{"compound": "non-crystalline SiO2 with 4.1 surface OH groups per square nanometer", "system": "H2 adsorbed on a full inhibitor layer of trimethoxy(phenyl)silane (bound by SiPh(OMe)3 + H* → SiC8H11O2* + CH4O; 2.1 per nm²), 1.45 nm² of surface per supercell", "method": "transition-state theory on ωB97M-V//r²SCAN+rVV10", "remark": "r2SCAN+rVV10 missed its lab check on layers' densities and losses; one patch of a glass that a learned potential made; the slab has a lower form", "decadic logarithm of the molecular desorption rate constant in s⁻¹ at 150 °C": 12.4, "decadic logarithm of the molecular desorption rate constant in s⁻¹ at 250 °C": 12.3, "decadic logarithm of the molecular desorption rate constant in s⁻¹ at 350 °C": 12.3, "decadic logarithm of the molecular desorption rate constant in s⁻¹ at 450 °C": 12.2}
{"compound": "clean (111) surface of copper", "system": "tetrakis(dimethylamido)hafnium adsorbed on a full inhibitor layer of pyridine (bound by pyridine → C5H4N* + ½ H2; 4.7 per nm²), 1.48 nm² of surface per supercell", "method": "transition-state theory on r²SCAN+rVV10", "remark": "not checked against measurements; with estimated vibrations", "decadic logarithm of the molecular desorption rate constant in s⁻¹ at 150 °C": 12.7}